First-principles data

Compound  Space group  Case  Method  ΔEf [eV/atom]  expt.
δ-GaSe  P63mc  -  HSE06+D3  -0.67  GaSe (phase not stated): formation enthalpy -38 kcal/mol (298 K)
Li₅GaGe₂O₈  P2₁, no. 4  -  r2SCAN meta-GGA  -2.14  -
terbium titanate  Fd3̄m, no. 227  -  r2SCAN meta-GGA  -3.65  -
Ca₂BeN₂  C2/m, no. 12  -  r2SCAN meta-GGA  -1.11  -
La₈Sc₇CrO₂₄  P1̄, no. 2  -  HSE06 hybrid DFT  -3.59  -
RhIrO₄  Cmmm, no. 65  -  r2SCAN meta-GGA  -0.98  -
BaMg24Zn7S32  P-43m  -  r²SCANh  -1.52  -
Ti₆AlC₄  Cmcm, no. 63  -  r2SCAN meta-GGA  -0.84  -
Zr₄Ti₃  P6₃/m, no. 176  -  r2SCAN meta-GGA  0.05  -
HoCrO4Cl  C2/m  -  r²SCAN+rVV10  -2.60  -
LiBaPb₁₁  C2/m, no. 12  spin-unpolarized  r²SCAN+rVV10  -0.17  -
rock-salt vanadium monoxide  -  spin-unpolarized  r2SCAN meta-GGA  -1.63  VO (Fm-3m): formation enthalpy -430.95 kJ/mol (298 K)
La₄GeSe₃  I4/mmm, no. 139  -  r2SCAN meta-GGA  -2.02  -
Ti₂VO₅  C2/c, no. 15  -  r²SCAN+U  -3.04  -
Hf₃B₃C  Cmcm, no. 63  -  r2SCAN meta-GGA  -0.98  -
Pt₆CuGa  Fm3̄m, no. 225  -  r2SCAN meta-GGA  -0.28  -